PBEsol run on tetragonal intermetallic UFe8Al4 [I4/mmm], cobalt substituting for iron (site 2 of 2), doped with 6.25% cobalt (remark: doubtful) finished: cell parameter a = 8.382 Å, unit-cell edge length c = 4.688 Å, avg. dopant–NN distance (10 neighbors) = 2.537 Å
r2SCAN run on Ti6SnSb2 [P-62m], (10-10) surface, 12.4 Å film finished: calculated electronic band gap = 0.00 eV